Computed values

| Formula | Case | Theory | Remark | ΔE<sub>seg</sub> (reference: solute at its most stable site in bulk Ru, negative = favourable) [eV] |
|---|---|---|---|---|
| interstitial S at the asymmetric 70° grain boundary (10 -6 -4 1)/(8 -6 -2 -9) in hcp Ru | site ranked 25 of 76 from the most stable by a learned potential, 0.99 solute atoms per nm² | RPBE | not checked against measurements | -1.77 |